Computed values

## AsTe3 in R-3m, rhombohedral
r2SCAN+rVV10 results
interband imaginary permittivity ε″ at 0.5 eV: 108
interband imaginary permittivity ε″ at 0.75 eV: 52
interband imaginary permittivity ε″ at 1 eV: 21
interband imaginary permittivity ε″ at 1.25 eV: 10
interband imaginary permittivity ε″ at 1.5 eV: 5.8
interband imaginary permittivity ε″ at 2 eV: 2.8

## Au2RhLa in C2/c, monoclinic
HSE06 results
calculated E_gap: 0.00 eV

## Ti2Ni in Fd-3m
r2SCAN results
mean Bader effective charge QB of Ti: 0.98 e
mean Bader effective charge QB of Ni: -1.93 e

## LaMn2GeC in Cmcm
r2SCAN results
ħω_p: 2.15 eV
vF,rms: 2.48 ×10⁵ m/s
bulk resistivity × electron mean free path: 29.2 ×10⁻¹⁶ Ω m²
minimum plasma frequency: 0.76 eV
ωp,max: 2.59 eV
product of resistivity and electron mean free path along the most favourable axis: 19.1 ×10⁻¹⁶ Ω m²

## VTi4Ge3 in I4/mcm, tetragonal
r2SCAN results
bulk modulus: 145 GPa

## silicon (Si) in Cmcm, orthorhombic
HSE06 results
calculated E_gap: 1.85 eV
measured: Si (phase not stated): band gap 1.12 eV (near room temperature)

## rutile-type zirconium oxide
r2SCAN with spin–orbit coupling results
r²SCAN bandgap including SOC: 4.13 eV
measured: ZrO2 (phase not stated): band gap 6.0 eV (298 K)

## ScAgCaS3 in Cmcm, orthorhombic
r2SCAN results
mean Bader effective charge QB of Ag: 0.21 e
mean Bader effective charge QB of Ca: 1.56 e
mean Bader effective charge QB of Sc: 1.87 e
mean Bader effective charge QB of S: -1.21 e

## Be2Pd3Sr in P6/mmm, hexagonal
r2SCAN results
E_form: -0.60 eV per atom

## GdLiSi2 in Pnma, orthorhombic
r2SCAN results
magnetic moment per atom: 1.82 Bohr magnetons per atom

## Li3U2PuS6 in C2/m
r2SCAN results
D(EF): 0.21 per eV per atom

## Er2Rh3Ge in R-3m
r2SCAN results
CIELAB lightness L*: 81
CIELAB red-green coordinate a*: 1
CIELAB b* (+ yellow, − blue): 2
colour coordinate C* (CIELAB): 2